* 5-layer stack of MoS2 in AbA BcB CaC AbA CaC stacking, stacking written from the bottom layer up, anion sites capitalized: r²SCAN+rVV10 (remark: not checked against measurements) average electrostatic potential at the atoms of layer 5 relative to those of layer 4 (layers numbered from the bottom) 45.7 mV, net electron transfer from layer 4 to the overlying layer 5 -1.69 ×10¹² cm⁻²
* 8-layer WSe<sub>2</sub> slab with the stacking sequence AbA BcB CaC AbA BcB CaC AbA BcB, stacking written from the bottom layer up, anion sites capitalized: r²SCAN+rVV10 (remark: not checked against measurements) average electrostatic potential at the atoms of layer 5 relative to those of layer 4 (layers numbered from the bottom) -49.1 mV, net electron transfer from layer 4 to the overlying layer 5 1.45 ×10¹² cm⁻², average electrostatic potential at the atoms of layer 6 relative to those of layer 5 (layers numbered from the bottom) -49.1 mV, net electron transfer from layer 5 to the overlying layer 6 1.45 ×10¹² cm⁻², average electrostatic potential at the atoms of layer 7 relative to those of layer 6 (layers numbered from the bottom) -49.1 mV, net electron transfer from layer 6 to the overlying layer 7 1.44 ×10¹² cm⁻²
* a 5-layer stack of WS2 in AbA BcB CaC BcB CaC stacking, sites lettered from the bottom, anions in capitals: r²SCAN+rVV10 (remark: not checked against measurements) average electrostatic potential at the atoms of layer 5 relative to those of layer 4 (layers numbered from the bottom) -60.6 mV, net electron transfer from layer 4 to the overlying layer 5 1.74 ×10¹² cm⁻²
* 5-layer stack of BN in Ab Bc Ca Ab Bc stacking, stacking written from the bottom layer up, anion sites capitalized: r²SCAN+rVV10 (remark: not checked against measurements) average electrostatic potential at the atoms of layer 5 relative to those of layer 4 (layers numbered from the bottom) 93.9 mV, net electron transfer from layer 4 to the overlying layer 5 -2.94 ×10¹² cm⁻²